Crystal & Space group & Method & Result & expt. \\
\hline
Ba$_5$Mn$_5$O$_{14}$ & Ama2, No. 40 & DFT (r2SCAN) & maximum on-site magnetic moment 3.00 Bohr magnetons; μ_0M_s 0.00 T; energy gain of the FM state over the most stable alternative spin configuration -83 meV per magnetic atom & - \\
NbCo$_2$Pd & R$\bar{3}$m, No. 166 & DFT (r2SCAN) & maximum on-site magnetic moment 1.35 Bohr magnetons; μ_0M_s 0.00 T; absolute spin polarisation at the Fermi level 0.00 %; energy gain of the FM state over the most stable alternative spin configuration -16 meV per magnetic atom & - \\
CaV$_2$O$_5$ & Pmmn, No. 59 & r2SCAN+U+rVV10 & maximum on-site magnetic moment 0.71 Bohr magnetons; μ_0M_s 0.00 T; energy gain of the FM state over the most stable alternative spin configuration -16 meV per magnetic atom & - \\
MnGaGe & P4/nmm, No. 129 & DFT (r2SCAN) & maximum on-site magnetic moment 3.42 Bohr magnetons; μ_0M_s 0.00 T; absolute spin polarisation at the Fermi level 0.00 %; energy gain of the FM state over the most stable alternative spin configuration -17.8 meV per magnetic atom & ordered moment = 1.66 μB (Cu2Sb type, for Mn, M(I) site), saturation magnetisation = 0.417 T (293 K) \\